{"formula": "carbon disulfide", "sg": "Cmce", "case": "at 2 GPa", "xc": "rev-vdW-DF2", "remark": "doubtful", "effective mass of electrons [m_0]": 1.03}
{"formula": "PbZnTe2", "sg": "R3m", "case": "+1% biaxial strain in the (0001) plane", "xc": "SG4", "effective mass of electrons [m_0]": 0.20}
{"formula": "anorpiment (arsenic trisulfide)", "xc": "DFT-r2SCAN", "effective mass of electrons [m_0]": 0.83}
{"formula": "PbMgYTaO6", "sg": "F-43m", "xc": "optB86b-vdW", "effective mass of electrons [m_0]": 0.79}
{"formula": "C2 F3 N1", "sg": "P21/c", "case": "at 1.5 GPa", "xc": "HSE06+D3(BJ)", "remark": "doubtful", "effective mass of electrons [m_0]": 2.95}
{"formula": "C7H6N2", "sg": "P21", "case": "at 2 GPa", "xc": "HSE06+D3", "effective mass of electrons [m_0]": 2.48}
{"formula": "Cd1 Cu2 Si1 Te4", "sg": "Ama2", "xc": "DFT-HSE06", "effective mass of electrons [m_0]": 0.19}
{"formula": "Bi2 F1 Na1 S3", "sg": "P21/m", "xc": "DFT-PBEsol", "effective mass of electrons [m_0]": 0.30}
{"formula": "Mg2 N3 Ta1", "sg": "C2/c", "case": "-0.75% strain applied along the [010] axis", "xc": "DFT-r2SCAN", "effective mass of electrons [m_0]": 0.61}
{"formula": "SbNO", "sg": "I212121", "case": "-1.5% uniaxial strain along [001]", "xc": "DFT-PBEsol", "effective mass of electrons [m_0]": 0.44}
{"formula": "C5 Fe1 O5", "sg": "C2/c", "case": "at 8 GPa", "xc": "rVV10", "remark": "doubtful: two programs disagree under rVV10", "effective mass of electrons [m_0]": 5.75}
{"formula": "La4 O12 Ti3", "sg": "R-3", "case": "+1.6% biaxial strain parallel to (0001)", "xc": "DFT-r2SCAN", "effective mass of electrons [m_0]": 2.43}
{"formula": "Al4 As1 Ga1 Sb4", "sg": "Imm2", "case": "at 2 GPa", "xc": "TASK", "remark": "doubtful", "effective mass of electrons [m_0]": 0.21}
{"formula": "Ba2Al2O5", "sg": "P4/mmm", "xc": "DFT-PBEsol", "effective mass of electrons [m_0]": 0.63}
{"formula": "Hf1 O8 Ti2 Zr1", "sg": "Cm", "case": "-2.4% biaxial strain parallel to (001)", "xc": "DFT-r2SCAN", "effective mass of electrons [m_0]": 1.07}
{"formula": "lanthanum oxyorthosilicate", "sg": "C2/c", "case": "-3% biaxial strain parallel to (001)", "xc": "r2SCAN+SOC", "effective mass of electrons [m_0]": 0.82}